Calculated properties

* ordered Hf$_{0.75}$Zr$_{0.25}$N (space group Pmm2, orthorhombic): DFT-LDA mean density of states in a window of roughly ±0.2 eV centred on E$_{F}$ 0.269 states/eV per atom
* Pb$_{4}$ZnS$_{3}$Se$_{2}$ (space group I4mm, tetragonal): r2SCAN meta-GGA atomic volume 26.4 Å³/atom
* MgIn$_{2}$GeN$_{4}$ (space group I$\bar{4}$2m, tetragonal): AM05 ΔH$_{f}$ -0.34 eV/atom
* ordered AlP$_{0.5}$As$_{0.5}$ (space group R$\bar{3}$m, rhombohedral): DFT (PBEsol) atomic volume 22.3 Å³/atom
* CsKAuP (space group Ama2, orthorhombic), in the unit cell of RbKAuP: r2SCAN meta-GGA calculated electronic band gap 1.27 eV
* In$_{3}$Al$_{3}$N$_{5}$Sb (space group Cm, monoclinic): PET-OMAD-S (machine-learned potential) ΔH$_{f}$ -0.43 eV/atom
* CrB-type YSi (space group Cmcm): DFT-LDA mean density of states in a window of roughly ±0.2 eV centred on E$_{F}$ 0.528 states/eV per atom, mean magnitude of the group velocity on the Fermi surface 4.321 10⁵ m/s
* Zr$_{3}$IrAu$_{2}$Zn$_{3}$ (space group P$\bar{6}$2m, hexagonal): r2SCAN meta-GGA density ρ 11.10 g/cm^3, average distance from each atom to its closest neighbor 2.710 Å, lattice parameter along the a axis 7.506 Å, c lattice constant 3.236 Å, avg. NN distance at the Au site (9 neighbors) 2.823 Å